Calculated properties

At the r2SCAN+rVV10 level, the reaction Mg-O + HF → Mg-F + H-O of one molecule with one Mg-O bond in MgAl2O4 glass (at the bond with the most stable TS found) (remark: barely checked against measurements; a learned potential made the glass; probably about 0.2 eV too low, to judge by coupled cluster on molecules; the search is unsure in glasses with a metal; the molecule may have easier ways to react; the attacked bond doesn't fully break; includes the molecule's move from another atom, where it may react more easily) shows a reaction barrier measured from the molecule's most stable state beside the bond of 0.12 eV. According to ωB97M-V//ωB97X-D3(BJ), the gas-phase dissociation ScPhCl2⁻ (rearranged) → ScCl2 + Ph⁻ (remark: not checked against measurements; unsure, as CCSD(T) disagrees) has a dissociation energy (T = 0 K) of 3.85 eV. According to RPBE//r2SCAN+rVV10, the reaction Ga(C2H5)3(g) → Ga(C2H5)2* + C2H5* (dissociative adsorption) at two atoms of one trimer (bare As and bare As) on GaAs (111)B (clean, 2x2 reconstruction) (surface supercell of 1.66 nm²) (remark: not checked against measurements; other bonds change too) has a reaction energy from separated reactants to product of 1.02 eV. According to r2SCAN+rVV10 on rev-vdW-DF2 geometries, an ordered monolayer of the carboxylic acid C19H38O2 (R-COOH → RCOO* + H*, R = octadecyl, H* on a surface anion) on bare GaN(10-10) (remark: this kind of calculation missed its lab check) has a most favourable monolayer density in terms of energy per molecule (of 2.43, 3.04 and 4.06) of 3.04 molecules/nm². According to r2SCAN on r2SCAN+rVV10 geometries, an F atom (in F4Mo; bonded to Mo) of reacted MoF6 (split into F4Mo (on Al and N) and 2 × F (on Al)) on clean (10-10)-oriented AlN surface (at a coverage of 1.08/nm²) (remark: other products may be lower; less sure, as electrons probably drifted into a level that the hole pulls down) has a final-state Bader charge of F, including the core-hole charge of 0.07 e and an adsorbate Bader electron gain in the core-hole state (overstates charge transfer) of 0.63. At the DFT-r2SCAN level, diffusion of the pair of substitutional Si and a vacancy on Ta sites along the Σ7 (21-30) twin boundary in WC-type TaN (remark: not checked against measurements; not relaxed in its magnetic state) shows an E_segr vs the same defect in bulk TaN (<0 = bound) of -1.63 eV. According to DFT-HSE06, silicon-site magnesium next to silicon-site boron (MgSi–BSi) in 4H-SiC (4H polytype, charge +1, spin 1, on the quasi-cubic site of Si and the quasi-cubic site of Si, about C1 symmetry, nucleus: Si with 4 C at 1.87 to 1.90 Å, 1.87 Å from the atom with the most spin) (remark: the isotropic part lacks core polarization) has a ²⁹Si principal hyperfine coupling constant (smallest in magnitude) of 9.86 MHz, a median-magnitude eigenvalue of A(²⁹Si) of 11.8 MHz and a ²⁹Si principal hyperfine coupling constant of largest magnitude of 12.0 MHz. At the r2SCAN on HSE06 geometries level, Cr on B's site in BN (space group F-43m) (charge -1, spin 2, about Cs symmetry) shows a net unpaired spin on all boron atoms combined of 0.40 electrons, a net unpaired spin on all chromium atoms combined of 3.15 electrons and a net unpaired spin on all nitrogen atoms combined of 0.46 electrons. According to r2SCAN+rVV10, HCl adsorbed at 0.5 nm⁻² on hydroxylated bixbyite Y2O3(111) bearing 3.1 bridge-bonded OH per nm² (cell area 1.94 nm²) has a valence-band maximum (VBM) of the upper half-slab on the absolute vacuum scale of -5.44 eV and a conduction band minimum of the slab's upper half relative to vacuum of -1.18 eV. At the LAK on r2SCAN geometries level, an O atom (bonded to 1 In and 2 Ga; 2.96 Å from the defect) at an O vacancy holding one H (charge +1; as H on metal; the missing O was bonded to 1 In and 2 Ga; nearest metals Ga at 1.7 Å, In at 2.7 Å, Ga at 2.9 Å, Ga at 3.0 Å and Zn at 3.1 Å) in non-crystalline In–Ga–Zn oxide with [In]:[Ga]:[Zn] = 1:2:1 (remark: such values missed their lab check; a learned potential made the glass) shows a nuclear quadrupole coupling constant C_Q of ¹⁷O of 5.39 MHz. According to rev-vdW-DF2, an ordered monolayer of the alcohol C18H38O (R-OH → RO* + ½ H2, R = octadecyl) on bare Rh(111) (remark: this kind of calculation missed its lab check) has a most favourable monolayer density in terms of energy per molecule (of 4.02, 4.6 and 5.36) of 4.02 molecules/nm². At the r2SCAN+rVV10 level, (Mg, Ta)-codoped GaN in the rocksalt structure (4.17% and 2.08% of cation sites, respectively) (fully relaxed, single Ga45Mg2TaN48 SQS) shows an effective coordination number of nitrogen of 5.9 and a mean N bond length of 2.108 Å. At the PBEsol on r2SCAN geometries level, an Cs atom dissolved interstitially in amorphous La2O3 (electron chemical potential at midgap) (remark: not checked against measurements; a learned potential made the glass; this method may prefer other sites) shows a lowest-energy charge state of 1 e. At the HISS level, DB_In (back bonds to 2 P + 1 O) near the HfO2/InP interface on the In-terminated (001) face of InP (bottom cation-terminated (001) InP/HfO2 interface #2, site 1.0 Å into InP) (remark: one site in one model; one charge is only metastable; the carrier is trapped on other atoms nearby; the same calculation in HSE06 failed its lab check on Si and SiC) shows an ε(+1/-1) − E_VBM, InP of 2.03 eV. According to DFT-r2SCAN, a Zn atom (bonded to 4 O; 3.17 Å from the defect) at interstitial H (charge -1; as H on metal; nearest metals In at 1.9 Å, In at 2.1 Å, Zn at 2.7 Å, Zn at 2.9 Å and In at 3.1 Å) in non-crystalline In–Ga–Zn oxide with [In]:[Ga]:[Zn] = 5:1:6 (remark: not checked against measurements; a learned potential made the glass; usually not the lowest form at this charge; without the cell's charged background, about 0.2 eV higher per unit of positive charge; with the core hole its sign may differ) has a Zn 1s BE shift (initial state only) vs. mean Zn BE of the defect-free film of -0.06 eV and a Zn 1s binding energy shift in the initial-state approximation, relative to the same atom without the defect of 0.09 eV. At the binary-encounter-Bethe (BEB) theory on G0W0 levels//ωB97X-D3(BJ) level, gaseous Ru(CO)4(OH2) (name: aquatetracarbonylruthenium) (remark: not checked against measurements) shows a total electron-impact ionization cross section at 8 eV of 0.0427 Å², a total electron-impact ionization cross section at 10 eV of 0.764 Å², a total electron-impact ionization cross section at 12 eV of 1.76 Å², a total electron-impact ionization cross section at 15 eV of 3.09 Å², a total electron-impact ionization cross section at 20 eV of 6.90 Å² and a total electron-impact ionization cross section at 30 eV of 13.2 Å². At the DFT-HSE06 level, gallium-site vanadium in β-Ga2O3 (space group C2/m, No. 12) (charge state +2, on the octahedral gallium site) shows a V–O distance (5th to 6th nearest O atoms) of 2.13 Å and a bond-stretching force constant k between V and its 5th through 6th closest O atoms of -1.5 eV/Å². At the PW6B95-D3(BJ)//ωB97X-D3(BJ) level, the gas-phase oxidative addition Rh(hfac)(CO)2 + CH3OH -> RhH(CH3O)(hfac)(CO)2 (hfac = hexafluoroacetylacetonate) (hfac: hexafluoroacetylacetonate) (remark: the same calculation in ωB97M-V missed its lab check on activation energies) shows a ΔH‡(298 K) relative to separated reactants on the singlet surface of 179.7 kJ mol⁻¹. According to optB88-vdW//rev-vdW-DF2, SiF2I2 adsorbed on Si-terminated HfSi(210) (axes b < c < a) (remark: the same calculation in rev-vdW-DF2 missed its lab check on binding energies; an adsorbate has partly split) has a ΔG_ads (harmonic approximation, 200 °C, 10 Pa) of -0.81 eV, a ΔG_ads (harmonic approximation, 300 °C, 10 Pa) of -0.55 eV and a ΔG_ads (harmonic approximation, 400 °C, 10 Pa) of -0.30 eV. According to r2SCAN ΔSCF on r2SCAN+rVV10 geometries, a Xe atom (no bond to the surface) of reacted XeF2 (split into Xe (with no bond to the surface) and 2 × F (on Hf)) on amorphous HfO2 with a surface fluorine density of 6.7 nm⁻² (at a coverage of 0.84/nm²) (remark: its lab check passed, but had no case like this; one small patch, and a learned potential made the glass; the surface is metastable, as it has a lower form; other products may be lower) has a binding energy Eb of the xenon 3d5/2 level with respect to the vacuum level of the surface without adsorbates (calibrated to one measured line) of 675.16 eV. At the LAK on r2SCAN geometries level, an O atom (bonded to 2 In and 2 Zn; 2.47 Å from the defect) at an O vacancy holding two H (charge 0; as two H on metals; the missing O was bonded to 3 In and 1 Zn; nearest metals Zn at 2.3 Å, In at 2.3 Å, In at 2.4 Å, In at 2.5 Å and In at 3.0 Å) in non-crystalline In–Ga–Zn oxide with [In]:[Ga]:[Zn] = 1:3:6 (remark: such values missed their lab check; a learned potential made the glass) shows a nuclear quadrupole coupling constant C_Q of ¹⁷O of -2.65 MHz. According to RPBE-D3//r2SCAN+rVV10, acetic acid adsorbed on α-cristobalite SiO2(101) with 4.9 NH2 per nm² (adsorbed without dissociation, 0.61/nm²) (remark: not checked against measurements; the surface is metastable, as it has a lower form) has a binding energy to the surface (negative if bound) of -0.72 eV. At the DFT-HSE06 level, La substituting for Hf near the a-HfO2/a-SiO2 interface (0.4 Å into the amorphous SiO2 from interface 2, at a site bonded to 7 O, Fermi level at the VBM of amorphous HfO2, against double hcp La and hcp Hf) (remark: one site in one model; a hybrid's energy for a metal is a doubtful reference; not checked against measurements) shows a formation energy, charge state -1 of 3.08 eV. According to r2SCAN+rVV10//rev-vdW-DF2, the reaction Pt(CH2CHCH2)2(g) + SiH3N(CH3)2(g) → PtSi(s) + 2 CH3CHCH2(g) + CH3NCH2(g) + H2(g) (remark: this method missed its lab check, putting depositions too far uphill) has a ΔE_elec of reaction of -1.95 eV, a reaction Gibbs energy at 200 °C with all gaseous species at partial pressures of 1 bar of -3.46 eV, a reaction Gibbs energy at 300 °C with all gaseous species at partial pressures of 1 bar of -3.76 eV and a reaction Gibbs energy at 400 °C with all gaseous species at partial pressures of 1 bar of -4.05 eV.